AuNiBi2 (No. 164), neutral gold antisite on the nickel site, 36-atom cell, μ_i = μ_i(pure element) | DFT-LDA (remark: doubtful: it includes the strain energy of another functional's geometry) | E_form: -0.21 eV
WMo8Pt3 (No. 10), neutral molybdenum monovacancy (site 4 of 5), 24-atom cell, μ_i = μ_i(pure element) | DFT (r2SCAN) | E_form: 2.51 eV